DFT results

| formula | space group | system | method | remark | gallium-69 contact hyperfine constant [MHz] | dipolar hyperfine coupling T(⁶⁹Ga) (A∥ = A_iso + 2T) [MHz] |
|---|---|---|---|---|---|---|
| wurtzite gallium(III) nitride | P63mc | gallium-site manganese next to nitrogen-site arsenic, charge 0, spin 2, about C3v symmetry, nucleus: Ga with 4 N at 1.92 to 1.99 Å, 2.8 Å from the atom with the most spin, mean of 3 alike | DD-PBE0 on HSE06 geometries | the isotropic part lacks core polarization | 5.32 | 0.64 |